- SnGe₂O₆ (001) surface (space group C2/c), t_film = 5.3 Å: DFT-PBEsol surface energy 1.23 J m-2
- hafnium titanium selenide HfTiSe₄ (space group P-3m1), neutral interstitial Hf (Hfᵢ), vs. pure elements, 24 atoms/cell: rVV10 (remark: doubtful: it includes the strain energy of another functional's geometry) formation energy E_f -0.98 eV